According to PBEsol on HSE06 geometries, Sb_N in w-aluminium nitride (charge +1, spin 1/2, about C3v symmetry, nucleus: Al with 4 N at 1.88 to 1.90 Å, 3.56 Å from the atom with the most spin, mean of 6 alike) (remark: the isotropic part lacks core polarization) has an isotropic ²⁷Al HFCC of -2.09 MHz and a b(²⁷Al) = (A∥ − A_iso)/2 of 0.26 MHz.
At the DFT-HSE06 level, C on Al's site next to Ge on Al's site in α-Al2O3 (space group R-3c) (charge +1, spin 1/2, about C3 symmetry, nucleus: Al with 6 O at 1.88 to 1.96 Å, 2.75 Å from the atom with the most spin) (remark: the isotropic part lacks core polarization) shows an isotropic ²⁷Al HFCC of -6.80 MHz and a b(²⁷Al) = (A∥ − A_iso)/2 of 1.58 MHz.
At the PBEsol on HSE06 geometries level, an Al_Sn-In_Sn pair in cassiterite (tin(IV) oxide) (charge -1, spin 1/2, about Cs symmetry, nucleus: Al with 6 O at 1.86 to 2.06 Å, part of the defect, 2.06 Å from the atom with the most spin) (remark: the isotropic part lacks core polarization) shows an isotropic ²⁷Al HFCC of -14.6 MHz and a b(²⁷Al) = (A∥ − A_iso)/2 of 0.48 MHz.